[r²SCAN+U] monoclinic MnFe(PO4)2 (No. 11): average Bader volume of Mn = 8.3 Å^3, average Bader volume of Fe = 7.9 Å^3, average Bader volume of P = 2.7 Å^3, average Bader volume of O = 14.4 Å^3
[r²SCAN+U] tetragonal MgCoGaO4 (No. 91): average Bader volume of Mg = 4.3 Å^3, average Bader volume of Co = 7.1 Å^3, average Bader volume of Ga = 8.7 Å^3, average Bader volume of O = 11.8 Å^3
[r²SCAN+rVV10] monoclinic K2Y2SnS6 (No. 12): average Bader volume of K = 21.8 Å^3, average Bader volume of Y = 14.4 Å^3, average Bader volume of Sn = 14.8 Å^3, average Bader volume of S = 33.4 Å^3
[r2SCAN] tetragonal MgPtIn5 (No. 123): average Bader volume of Mg = 8.2 Å^3, average Bader volume of Pt = 25.4 Å^3, average Bader volume of In = 25.8 Å^3
[r2SCAN] monoclinic Fe4AlGe (No. 12): average Bader volume of Fe = 12.7 Å^3, average Bader volume of Al = 7.4 Å^3, average Bader volume of Ge = 16.3 Å^3
[r²SCAN+U+rVV10] Ni(OH)2 (P-3m1): average Bader volume of Ni = 9.0 Å^3, average Bader volume of O = 12.5 Å^3, average Bader volume of H = 1.9 Å^3
[r2SCAN] orthorhombic Ag8TiSe6 (No. 31): average Bader volume of Ag = 20.2 Å^3, average Bader volume of Ti = 11.0 Å^3, average Bader volume of Se = 27.5 Å^3
[r2SCAN] tetragonal Mo5As4 (No. 87): average Bader volume of Mo = 14.7 Å^3, average Bader volume of As = 19.7 Å^3
[r2SCAN] monoclinic ZnSc6S5 (No. 12): average Bader volume of Zn = 26.4 Å^3, average Bader volume of Sc = 11.0 Å^3, average Bader volume of S = 25.0 Å^3
[r2SCAN] tetragonal Ti5PdPt4 (No. 123): average Bader volume of Ti = 10.0 Å^3, average Bader volume of Pd = 19.9 Å^3, average Bader volume of Pt = 21.0 Å^3
[r2SCAN] Mg2Pd2Au3 (C2/m): average Bader volume of Mg = 5.6 Å^3, average Bader volume of Pd = 18.8 Å^3, average Bader volume of Au = 22.3 Å^3
[r²SCAN+rVV10] monoclinic Cs2Na3TlI6 (No. 12): average Bader volume of Cs = 39.7 Å^3, average Bader volume of Na = 10.7 Å^3, average Bader volume of Tl = 36.1 Å^3, average Bader volume of I = 57.3 Å^3
[r2SCAN] monoclinic Pd(SeO3)2 (No. 14): average Bader volume of Pd = 10.8 Å^3, average Bader volume of Se = 15.3 Å^3, average Bader volume of O = 14.6 Å^3
[r²SCAN+U+rVV10] FeCrO2Br2 (Pmm2): average Bader volume of Fe = 8.6 Å^3, average Bader volume of Cr = 8.6 Å^3, average Bader volume of O = 12.2 Å^3, average Bader volume of Br = 32.4 Å^3
[r2SCAN] orthorhombic Ca4(CN2)N2 (No. 62): average Bader volume of Ca = 13.4 Å^3, average Bader volume of C = 7.3 Å^3, average Bader volume of N = 19.9 Å^3
[r²SCAN+U] Ba3SrMo2O9 (P-3m1): average Bader volume of Ba = 23.5 Å^3, average Bader volume of Sr = 15.1 Å^3, average Bader volume of Mo = 9.4 Å^3, average Bader volume of O = 13.9 Å^3